Formula	Space group	System	Functional	Remark	Result
Al2NbRhRu2	P4mm	-	r²SCAN+SOC	-	density of states within about 0.2 eV of the Fermi energy 0.447 states/eV per atom
Pd6AgBi	P4/mmm	neutral N interstitial, 32-atom cell	DFT-LDA	doubtful: the average over energy may be far from the value at the Fermi level itself, and can even change the other way	density of states within about 0.4 eV of the Fermi energy 0.674 states/eV per atom
Pt3Ti5	Cmmm	neutral platinum monovacancy (V(Pt)) (next to 4 Pt and 8 Ti), 32-atom simulation cell, Pt-rich chemical potentials	HSE06 hybrid DFT	doubtful: it includes the strain energy of another functional's geometry	energy of formation 3.7 eV
PbCdSn2S4	Imma	-	HSE06 hybrid DFT	-	calculated band gap E_g 0.0 eV
Li3PrSb2	P-3m1	-	HSE03	-	density of states within about 0.2 eV of the Fermi energy 0.711 states/eV per atom; spin polarization around the Fermi energy 86.89 %; highest spin magnetic moment among all atomic sites 2.229 μB
BaCoLa2 (11-20) surface	R3m	d_slab = 6.1 Å	GGA-PBEsol	-	vacuum work function 2.3 eV
C2WY	Pnma	sulfur at the carbon position (S(C)) (next to 2 W), site fraction 1/16	GGA-PBEsol	-	ΔE_sub -1.1 eV
HfPt4S4Se6	Cm	-	HSE06+D3(BJ)	-	calculated widest band gap in the vicinity of the Fermi level 0.735 eV; calculated HOMO-LUMO energy gap ΔE_HL 0.735 eV
As3In5Sb2	C2/m	neutral interstitial hydrogen atom (H(i)), cell size N_atoms = 30	DFT-LDA	-	density of states within about 0.4 eV of the Fermi energy 0.500 states/eV per atom
SeSiY2 (101) surface	I4_1/amd	d_slab = 10.3 Å	r2SCAN meta-GGA	-	surface formation energy 1.0 J m-2
CaLa3Ti4O12	Pm	neutral O vacancy (site 6 of 8), 40-atom cell	r2SCAN meta-GGA	-	density of states within about 0.4 eV of the Fermi energy 0.408 states/eV per atom
Al2AsSb (010) surface	Amm2	d_slab = 8.1 Å	HSE06 hybrid DFT	-	calculated band gap E_g 0.0 eV
C3HfZr2	I4/mmm	-	r²SCAN+D3(BJ)+SOC	-	atomic volume 13 Å³/atom
Fe5Co3PdNi	P4mm	(110) surface, 3.8 Å film	HISS	doubtful: it includes the strain energy of another functional's geometry	surface formation energy 1.9 J m-2
SrTl3	-	(111) film, about 8 Å thick, with Ba for the outermost Sr	HSE06 hybrid DFT	doubtful: the k-mesh, or the interpolation on it, may be too coarse	density of states within about 0.2 eV of the Fermi energy 0.545 states/eV per atom
HfCu2Si2	I4/mmm	-	PET-MAD-S 1.6 (machine-learned potential)	-	elastic constant C44 55.98 GPa; Poisson's ratio ν_H in the Hill approximation 0.317; longitudinal acoustic velocity (polycrystalline average) 5.252 km/s; transverse elastic wave velocity in the polycrystal 2.719 km/s; θ_D from elastic constants 375.9 K